DFT results

rVV10 gives Rh substituting for Ti in 1T-TiS2 (P-3m1) (1 in 9) a substitutional energy of 3.1 eV.
HSE06 gives the (100) face of ThAu₂Si₂ (No. 139) (4.3 Å film) an electronic density of states near the Fermi level (within about 0.2 eV) of 0.302 states/eV per atom.
HSE06 predicts that the (112̄0) face of Hf₂N₂Se (No. 194) (3.6 Å film) has a surface energy of 1.3 J/m².
PBEsol predicts that Cs₂NiPdC₄N₄Br₂ (No. 139) (remark: doubtful) has a me* of 0.68 mₑ.
r2SCAN gives Ni₂Ge₃O₈ (No. 12) a calculated bandgap of 2.2 eV.
optB88-vdW gives Sr₂Pt₃ZnGe₄ (No. 21) an electronic density of states near the Fermi level (within about 0.4 eV) of 0.425 states/eV per atom.
r2SCAN predicts that the (100) face of SrAgCu (No. 119) (4.3 Å film) (remark: doubtful) has an electronic density of states near the Fermi level (within about 0.2 eV) of 0.330 states/eV per atom.
r2SCAN predicts that a neutral S vacancy defect (Vac_S) (next to 1 Ag and 3 Ni) in Ni₆AgS₈ (No. 148) (30-atom cell) has a mean radial shift ⟨Δr⟩ of the defect's first neighbours (negative if inward) of -0.450 angstrom and a maximum change in position of a host atom of 1.771 angstrom.
HSE03 gives substitutional Ir on the Se site (Ir_Se) (site 3 of 3) in ZrSe₃ (No. 11) (1 in 24) a total magnetization of the cell of 1 μ_B and a maximum local spin moment of 0.869 μ_B.
PBEsol predicts that a neutral Ar interstitial (Arᵢ) in Sr₂CaCu₂ (No. 127) (30-atom cell, from the pure elements) has a formation energy of 2.6 eV.
PBEsol+DMFT gives a (11-20) film of BaRhTeO6 (about 8 Å thick (on the ordered crystal's own axes), with S for the outermost O) a max. long-lived d moment (PM state) of 0.268 μ_B, a max. instantaneous d moment of 1.331 μ_B and an effective mass enhancement of 1.173.
PBEsol predicts that CoNiPt₂Se₈ (No. 1) (remark: doubtful: it includes the strain energy of another functional's geometry) has an energy relative to the composition-weighted average of CoPtSe₄ and NiPtSe₄ in their P1 forms of -4.287 meV per atom.
r2SCAN+rVV10 predicts that TaSnPtS₆ (No. 8) has an average volume per atom of 21 Å³/atom.
PET-OMat-S (machine-learned potential) gives the (010) face of AgCdAlTe₃ (No. 8) (11.1 Å film) a surface energy of 0.2 J/m².
optPBE-vdW predicts that ordered FeSi₀.₇₅Ge₁.₂₅ (No. 5) has an energy relative to the composition-weighted average of FeGe₂ and FeSi₂ in their P42/mnm forms of 14.08 meV per atom.
HSE12s predicts that Pd3Se4 (C2/m) has an electronic density of states near the Fermi level (within about 0.2 eV) of 0.357 states/eV per atom.
HSE06 gives the (100) surface of CaZn3Ga (I4mm) (8.3 Å film) a work function Φ of 3.3 eV.
PBEsol gives Ti3B4 (Immm) an electronic density of states near the Fermi level (within about 0.4 eV) of 0.411 states/eV per atom.
r2SCAN+D3(BJ) predicts that substitutional Al on the Ga site (Al_Ga) in Ti₂GaC (No. 160) (14.3% Al) has an electronic density of states near the Fermi level (within about 0.4 eV) of 0.374 states/eV per atom.
HSE06 gives C substituting for N (site 2 of 4) in SnSi2N4 (Cc) (1 in 16) a calculated largest eigenvalue gap in the neighborhood of the Fermi level of 2.352 eV, a calculated HOMO-LUMO gap of 2.352 eV, a total magnetization of the cell of 1 μ_B and a maximum local spin moment of 0.396 μ_B.
HSE06 gives the (001) face of Ru₂Ni (No. 63) (6.3 Å film) a calculated bandgap of 0.0 eV.
HSE06 predicts that the (001) surface of SnGeO4 (C2/m) (22.3 Å film) has a valence band maximum below the vacuum level of 9.5 eV.
PBEsol predicts that MoRh₂Co (No. 139) has an average volume per atom of 13 Å³/atom.
PET-MAD-S 1.6 (machine-learned potential) predicts that Hf₅TaC₂ (No. 156) has a C44 of 49.54 GPa and an isotropic Poisson ratio (VRH) of 0.258.
HSE06 gives substitutional Ge on the Pt site (Ge_Pt) in L11 PtCu (No. 166) (1 in 16) (remark: doubtful) a substitutional energy of 0.2 eV.
rVV10 predicts that a neutral Sn vacancy (next to 6 Se) in TiSnSSe3 (P3m1) (36-atom cell) has an electronic density of states near the Fermi level (within about 0.4 eV) of 0.472 states/eV per atom.
r2SCAN+SOC predicts that a neutral Cu vacancy defect (Vac_Cu) in CaScCu₂Ga₂ (No. 164) (36-atom cell, from the pure elements) (remark: doubtful: it includes the strain energy of another functional's geometry) has a formation energy of 1.4 eV.
AM05 gives the (010) face of Pd₂AsTe (No. 14) (16.1 Å film) a work function Φ of 4.8 eV.
PBEsol gives a (112̄0)-cut slab of RbMgCrBr₆ (about 10 Å thick, with I for the outermost Br) a ⟨dNN⟩ of 2.588 angstrom, a thickness d from the bottommost to the topmost atom of 10.31 angstrom and a nearest-neighbour separation between a substitutional atom and the host film of 2.680 angstrom.
MS1 gives the (100) face of WRh₂Cu (No. 139) (9.6 Å film) a calculated bandgap of 0.0 eV.
HSE12s predicts that K substituting for Sr in SrMgPdZn (R3m) (1 in 13) has an electronic density of states near the Fermi level (within about 0.4 eV) of 0.436 states/eV per atom.
HSE06 predicts that the (101̄1) face of ecandrewsite (ZnTiO₃) (8.4 Å film) has a surface energy of 1.1 J/m².